* cubic ordered Ga0.25Al0.75P in P-43m, #215: r²SCAN electronic contribution to the dielectric constant from r2SCAN 7.83
* BaZnOS in Cmcm: r²SCAN electronic contribution to the dielectric constant from r2SCAN 4.78
* rhombohedral AlGeTe in R-3m, #166: r²SCAN electronic contribution to the dielectric constant from r2SCAN 8.96
* PN5S3F2 in R3m: r²SCAN electronic contribution to the dielectric constant from r2SCAN 3.06